Computed values

sanmartinite (zinc tungstate) | GGA-PBE (remark: doubtful) | harmonic mean of the directional hole effective masses 1.193 m_0
Ca₃BN₂Br₃ [R32, rhombohedral], biaxially strained by +3% in the (0001) plane | GGA-PBEsol | harmonic mean of the directional hole effective masses 3.230 m_0 | strain energy E_s 5.885 meV/atom | half-trace of the in-plane stress tensor (compression negative) 1.316 GPa
In₂Ga₃P₅ [R3m, rhombohedral] | LDA | harmonic mean of the directional hole effective masses 0.194 m_0
Sr₃ZrSn₂O₉ [Cmmm, orthorhombic] | GGA-PBEsol (remark: doubtful) | harmonic mean of the directional hole effective masses 1.118 m_0